Ta2IrCu [I4/mmm] | GGA-PBEsol | cell volume per atom 15.1 Å³ per atom
B2AsSb [R3m] | DFT-LDA | cell volume per atom 15.4 Å³ per atom
γ-MoC [P-6m2] | GGA-PBEsol | bulk modulus K 373 GPa
CaAl2S4 [I-4] | GGA-PBEsol (remark: doubtful) | effective mass of electrons 0.80 m0